Simulation summary

formula & space group & system & functional & remark & result \\
\hline
GaAs doped to 10^18.45 cm⁻³ with mercury, grown at 600 °C in 10^−1 bar of hydrogen with the anion chemical potential a fraction 0.45 of the way from the anion-poor to the anion-rich limit, and subsequently annealed at 550 °C & - & - & our DFT code (r2SCAN) & - & log10 of the holes per cm³ 18.22; supersaturation 0.375 eV \\
as-grown Ge:Cd (Cd concentration 10^18 cm⁻³, growth at 900 °C) & - & - & VASP (PBEsol) & in holes, at the solubility limit & log10 of the doping limit per cm³ 19.08 \\
DyZrGa₆ & Fm3̄m & point defect Hᵢ & BEEF-vdW & 4f moments left out & binding energy of one added H atom -1.01 eV; volume that one added H atom takes up 6.0 Å³; change of the cell's net moment with one H atom added 0.00 μB \\
(Ba, P) defect pair in the Ga₂₅In₁₁N₃₆ layer (d = 10 nm) & - & - & VASP (PBE) & - & level above the valence edge 0.9598 eV \\
sodium-doped Cu₂O with a dopant concentration of 10^18 cm⁻³, grown at 1030 °C and anion share 0.8 & - & - & our DFT code (r2SCAN) & - & log10 of the compensating charge per cm³ 16.97 \\
SiO₂ with the LAU topology at 385 K and 4 bar & - & - & PBE-D3(BJ) & - & energy above the quartz form 11.5 kJ/mol per T \\
TlVO2(TeO3) & Pna21 & - & r²SCAN & - & calculated band gap 2.6 eV \\
La2In & P63/mmc & (11-20) surface & r2SCAN+rVV10 & - & surface energy 0.9 J/m² \\
TmCuSb2 & P4/nmm & (112) surface & learned potential, on a structure that it relaxed and DFT didn't & - & adsorption energy of H by a learned potential, on a structure that it relaxed and DFT didn't -0.20 eV; adsorption energy of CH3 by a learned potential, on a structure that it relaxed and DFT didn't 0.69 eV; adsorption energy of H less that of CH3 by a learned potential, on a structure that it relaxed and DFT didn't -0.89 eV \\
GdPd(130) slab & Cmcm & - & PET-MAD (on structures that it relaxed, not DFT) & - & barrier to splitting gaseous N2 by a learned potential, which relaxed the structures 0.15 eV; barrier to splitting adsorbed N2 by a learned potential, which relaxed the structures 1.45 eV \\
Ti₄Nb₃Al₉ & P4/mmm & - & r²SCAN & - & volume 16 Å³ per atom \\
fourfold F beside Ti in Y2O3 at Δμ(O) = −4.5 eV & - & - & VASP (PBEsol, Makov-Payne) & - & depth of the first electron 1.04 eV; relaxation energy of the first electron 1.08 eV; binding energy -0.0591 eV \\
HfAs & P6̄m2 & - & r2SCAN+rVV10 & - & largest atomic moment 0.31 μB; magnetisation 0.22 T; size of the spin polarisation at Fermi level 1 %; lead of parallel spins over the best other order 54 meV per magnetic atom \\
BPSe2S2 & P-4 & - & r2SCAN+rVV10 & - & bulk modulus 41 GPa \\
Th2Hg & I4/mcm & - & PBE & - & density 12.35 g/cm³; energy above competing phases 14 meV/atom; cohesive energy 4.40 eV/atom; states at Fermi level 1.19 per eV per atom \\
1T-TaSe₂ & P3̄m1 & - & r2SCAN+rVV10 & - & formation energy -0.9 eV per atom \\